Simulation summary

* gaseous PhNMe2, name: N,N-dimethylaniline: binary-encounter-Bethe (BEB) theory on Hartree-Fock orbitals with an ωB97M-V threshold (remark: not checked against measurements) total EI cross section (8 eV) 0.178 Å², total EI cross section (10 eV) 0.893 Å², total EI cross section (12 eV) 1.83 Å², total EI cross section (15 eV) 3.49 Å², total EI cross section (20 eV) 7.45 Å², total EI cross section (30 eV) 13.7 Å²
* gaseous SiH2(NH2), name: amidodihydridosilicon: binary-encounter-Bethe (BEB) theory on Hartree-Fock orbitals with an ωB97M-V threshold (remark: not checked against measurements) total EI cross section (8 eV) 0.0873 Å², total EI cross section (10 eV) 0.440 Å², total EI cross section (12 eV) 0.774 Å², total EI cross section (15 eV) 1.57 Å², total EI cross section (20 eV) 3.07 Å², total EI cross section (30 eV) 5.18 Å²